First-principles data

We ran r²SCAN with spin–orbit coupling on hole transport in CuRhSnS4 (Imma) (remark: The undoped crystal's own electrons and holes change the coefficient by 10 μV/K or more up to 10¹⁸ per cm³ at 600 K and up to 10¹⁹ at 900 K, and the second set's often at heavier doping and lower temperature too. Those values, of which some even have their sign reversed, hang on the gap, and on giving electrons and holes the same relaxation time. r2SCAN usually makes a gap too narrow. HSE06 gives these bands a gap of 1.55 eV) and found that its maximum PF/τ at room temperature is 11 ×10¹⁰ W/(m K² s), its maximum PF/τ at 600 K is 31 ×10¹⁰ W/(m K² s) and its maximum PF/τ at 900 K is 43 ×10¹⁰ W/(m K² s). When hole transport in YBiV2O8 (I-4m2) is calculated with r²SCAN with spin–orbit coupling, the maximum PF/τ at room temperature is 9.5 ×10¹⁰ W/(m K² s), the maximum PF/τ at 600 K is 21 ×10¹⁰ W/(m K² s) and the maximum PF/τ at 900 K is 27 ×10¹⁰ W/(m K² s).